Simulation summary

Compound	Symmetry	Functional	Remark	ΔH_f [eV per atom]
CaBe2Ge2-type Pt2SrAs2	-	PBE	doubtful: it includes the strain energy of another functional's geometry	-0.73
Ni4O5	Cmcm	PBEsol	-	-0.76